First-principles data

α-cristobalite SiO2(101) with 4.9 single silanols per nm², band of the bend of OH bonded to Hf and Si (one mode per cell) at the reacting site after the step Ge-O-H* + Hf(NMe2)4 → Ge-O-Hf(NMe2)3* + HNMe2 (earlier: GeCl4 binds at O-H and loses Cl as HCl, then H2O replaces the grafted group's Cl with OH, releasing HCl (three times)), 1.6 nm² cell by rev-vdW-DF2 (remark: not checked against measurements; the product may have lower forms) => per-cell infrared absorption intensity for light polarized normal to the surface 52 km/mol
H-covered Si(001)-2×1, band of the scissor of GeH2 bonded to two Si (one mode per cell) at the reacting site before the step H* + H* → H2(g) (with both atoms from the first of two neighbouring top atoms that aren't dimerised (SiH-H and GeH-H); each site atom also has an outer H), 2.4 nm² cell by r2SCAN+rVV10 (remark: not checked against measurements) => per-cell infrared absorption intensity for light polarized normal to the surface 7.3 km/mol
hydroxylated (-111) surface of monoclinic HfO₂ with 2.3 terminal OH/nm² and 2.3 bridging OH/nm², band of the symmetric Mo-F stretch of F bonded to Mo (one mode per cell) at the reacting site after the step O-H* + MoF6 → O-MoF5* + HF, slab model with a cell area of 1.3 nm² by r2SCAN+rVV10 (remark: not checked against measurements; other bonds also changed, which the equation doesn't show; the product may have lower forms) => per-cell infrared absorption intensity for light polarized normal to the surface 70 km/mol
a-InGaZnO₄ with 6.9 surface OH sites per nm², band of the O-H stretch of OH bonded to Ga and In (one mode per cell) at the reacting site before the step O-HfCl3* + H2O → O-HfCl2(OH)* + HCl (earlier: HfCl4 binds at O-H and loses Cl as HCl), slab model with a cell area of 1.2 nm² by GGA-PBEsol (remark: not checked against measurements; one small patch, and a learned potential made the glass; other bonds also changed, which the equation doesn't show; rough, from few k-points) => per-cell infrared absorption intensity summed over x and y in the surface plane 89 km/mol